PBEsol run on alpha-quartz-type FePO4, biaxial ε∥ = -1.5%, (11-20) plane (remark: not the ground state) finished: relative change in the (11-20) interplanar spacing = 0.801 %
PBEsol run on Ir3Ru4Re (P3m1), biaxial ε∥ = -3%, (11-20) plane finished: relative change in the (11-20) interplanar spacing = 2.455 %
PBEsol run on Pb2STe (R-3m), biaxial ε∥ = +1%, (11-20) plane finished: relative change in the (11-20) interplanar spacing = -0.742 %
PBEsol run on Al2PSb (R3m), biaxial ε∥ = -0.8%, (11-20) plane finished: relative change in the (11-20) interplanar spacing = 0.540 %